Simulation summary

clean Ru(0001), reaction CCTBA → C12H9Co2O6* + H* (by C-H scission; CCTBA = dicobalt hexacarbonyl tert-butylacetylene) at a full inhibitor layer of (dimethylamino)trimethylsilane (bound by SiMe3(NMe2) → SiC5H14N* + ½ H2; 1.9 per nm²), 1.57 nm² cell
functional: r2SCAN+rVV10
remark: other bonds change too; the inhibitors move aside, over an unknown barrier
r‡(H–Ru) for the reacting atoms: 1.64 angstrom